Computed values

Ge₄Se₃S (P1̄), Ta substituting for Ge (Ta_Ge), ordered alloy, Wyckoff 2i, site coordination 1 S + 2 Se, d_avg = 2.53 Å | r2SCAN+rVV10 | shortest Ta–S bond length, q = 0: 2.49 Å | tantalum displacement from the lattice site in the 0 charge state: 0.79 Å | shortest Ta–S bond length, q = -1: 2.48 Å | tantalum displacement from the lattice site in the -1 charge state: 0.79 Å | shortest Ta–S bond length, q = -2: 2.48 Å | tantalum displacement from the lattice site in the -2 charge state: 0.82 Å
Zn₄SeS₃ (P4̄3m), Ta substituting for Zn (Ta_Zn), ordered alloy | HSE | shortest Ta–S bond length, q = -1: 2.43 Å | tantalum displacement from the lattice site in the -1 charge state: 0.37 Å